We ran r²SCAN on LiCuMnTe2 [Fdd2] and found that its maximum local magnetic moment is 4.26 μB, its magnetic polarization J is 0.00 T and its E(lowest non-FM order) − E(FM) is -87 meV per magnetic atom.
When AgVCl4 [Fdd2] is calculated with r2SCAN+rVV10, the volumetric mass density is 3.82 g/cm^3 and the E_coh per atom is 3.50 eV per atom.
When Lu11Ag9F42 [P4/m] is calculated with HSE06, the computed minimum vertical gap between the valence and conduction bands is 4.41 eV, the volumetric mass density is 7.19 g/cm^3 and the energy above the convex hull of competing phases is 110 meV per atom.
When Cs2PdBr6 [P-3m1] is calculated with HSE06, the computed minimum vertical gap between the valence and conduction bands is 1.68 eV.
When Cs3Co2O5 [P1] (transition: Curie) is calculated with r2SCAN linear response, the mean-field Curie temperature from linear-response theory is 851 K, the Weiss temperature from linear-response exchange parameters is -814 K, the energy width of the spin-wave dispersion from a linear-response (LR) calculation is 124 meV and the spin-wave stiffness D from linear response is 651 meV Å².
When Ti2Ta3Si3 [P6_3/mcm] (ion: Cu, by: interstitial) is calculated with the learned potential PET-OMat (on structures that it relaxed and DFT didn't), the migration energy of interstitial copper from a machine-learned potential is 1.42 eV.
We ran r2SCAN+rVV10 on Ba2Pb [Pnma] and found that its mean atomic volume is 44.0 A^3/atom.
When BeAlB [F-43m] is calculated with r²SCAN, the shear modulus G is 142.5 GPa and the modulus of elasticity in tension is 322 GPa.
When CsYZnTe3 [R3m] is calculated with r²SCAN, the computed VBM–CBM gap is 1.50 eV.
We ran r2SCAN+U on BiNiO3 [R3] and found that its volumetric mass density is 8.52 g/cm^3 and its energy above the convex hull of competing phases is 37 meV per atom.
We ran r²SCAN on RbK2Mo3As3 [P2_1/m] and found that its incompressibility is 24 GPa.
When CNCl3 [P2_12_12_1] is calculated with r2SCAN+D4, the magnetization M is 0.00 Bohr magnetons per atom.
When Na3AgCrO5 [P2_1/m] is calculated with r2SCAN+U, the magnetization M is 0.00 Bohr magnetons per atom.
When FeGaO2(OH)2 [Fdd2] is calculated with r2SCAN+U, the volumetric mass density is 4.95 g/cm^3 and the energy above the convex hull of competing phases is 29 meV per atom.
We ran PBE0 on Rb7Mn8F23 [Amm2] and found that its ΔHf is -2.92 eV per atom.
When CrSb3O6 [Ima2] is calculated with r2SCAN+U, the magnetization M is 0.00 Bohr magnetons per atom.
When Pb2MnSiO6 [P2_1] is calculated with r2SCAN+U, the volumetric mass density is 6.26 g/cm^3 and the energy above the convex hull of competing phases is 77 meV per atom.
When Cs9I7 [C2/m] is calculated with r²SCAN, the ΔHf is -1.52 eV per atom.
When TiVO3N [P-1] (no spin) is calculated with r²SCAN, the ΔHf is -2.38 eV per atom.
We ran r²SCAN on Cs2LiMn(CN)6 [Fm-3m] and found that its volumetric mass density is 2.68 g/cm^3, its energy above the convex hull of competing phases is 161 meV per atom and its E_coh per atom is 5.25 eV per atom.
We ran PBE on SrMg2Bi2 [P-3m1] and found that its ΔHf is -0.60 eV per atom.
When BaP2N4 [P-31m] is calculated with r²SCAN, the computed minimum vertical gap between the valence and conduction bands is 4.67 eV.
We ran r²SCAN on K2MgH4 [I4/mmm] and found that its shear modulus G is 19 GPa and its modulus of elasticity in tension is 45 GPa.
We ran PBEsol+DMFT at 600 K with U = 7.9 eV on Mg2CoO3 [Immm] (u: 7.9, double counting: following, kelvin: 600) and found that its minimum of the magnetic-ion character at the VBM and at the CBM (DMFT, 0 if gapless or if the gap is set by a wide band) is 86 %.